{"compound": "Sr3Pd6Bi2Sb", "space_group": "P-3m1", "system": "neutral Pd vacancy, 36-atom cell", "method": "r2SCAN", "density of states within about 0.4 eV of the Fermi level [states/eV per atom]": 0.328}
{"compound": "Ca₄In₂Ga₂PN₃", "space_group": "#107", "method": "PBEsol", "energy of mixing from Ca2InGaN2 and Ca2InGaP2 in the P4mm structure [meV/atom]": 68.02}
{"compound": "FeSi-type RuGe", "method": "LAK", "remark": "doubtful: it includes the strain energy of another functional's geometry", "energy of formation [eV/atom]": -0.28}
{"compound": "Zr₂Nb₂C₃(112̄0) surface", "space_group": "#166", "system": "film 4.8 angstroms in thickness", "method": "HSE06", "calculated band gap [eV]": 0.00}
{"compound": "Ca₃YIn₁₂", "space_group": "#123", "system": "neutral Ca interstitial, 32-atom host supercell", "method": "r2SCAN", "density of states within about 0.4 eV of the Fermi level [states/eV per atom]": 0.428}
{"compound": "V₄Au₂CN(101̄0) surface", "space_group": "#164", "system": "film 7.6 angstroms in thickness", "method": "PBEsol", "density of states within about 0.2 eV of the Fermi level [states/eV per atom]": 0.866}
{"compound": "Ti₄CoCu₃(100) surface", "space_group": "#107", "system": "film 10.7 angstroms in thickness", "method": "LDA", "density of states within about 0.2 eV of the Fermi level [states/eV per atom]": 0.869}
{"compound": "SrPbHf₂O₆", "space_group": "#8", "method": "HSE06", "volume [Å³/atom]": 15.0}